First-principles data

[LAK on r2SCAN geometries] amorphous oxide with a metal composition of In:Ga:Zn = 1:3:2, O vacancy holding one H (charge 0; with one electron trapped on metals) (remark: not checked against measurements; a learned potential made the glass; such forms are almost never the stable ones; some sites may ionize in a larger cell): SD of the complete ESR hyperfine pattern from In, Ga and H (18-site average) = 139.3 mT, smallest overall electron spin resonance rms line width due to In, Ga and H hyperfine structure among 18 sites = 47.9 mT, rms width of the whole ESR spectrum from In, Ga and H hyperfine splittings (largest of 18 sites) = 487.0 mT, standard deviation (1σ) across 18 sites of the overall rms ESR linewidth from In, Ga and H hyperfine coupling = 105.1 mT